Formula  Space group  System  Functional  Lowest optical phonon frequency at Γ (imaginary shown as negative) [1/cm]
stannite Cu2HgGeS4  -  -  PET-OMAD-S (machine-learned potential)  42.11
NiCu2  P-3m1  +2.25% uniaxial strain along [11-20], other dimensions held  hybrid DFT (HSE06)  100.1